formula & case & method & closest silver–silicon distance, charge state -1 [Å] \\
\hline
FeSi-type ruthenium monosilicide & point defect Ag_i & r²SCAN & 2.19 \\